amorphous SiO2 with 4.1 OH per nm², band of the O-H stretch of weakly hydrogen-bonded OH bonded to Si (one mode per cell) at the reacting site before the step O-H* + (O)2MoCl3* → (O)3MoCl2* + HCl (earlier: MoCl5 binds at O-H and loses Cl as HCl, then the grafted group loses Cl as HCl to another O-H), 1.5 nm² cell / rev-vdW-DF2 (remark: one small patch, and a learned potential made the glass) / mean length of the stretching bonds: 0.975 Å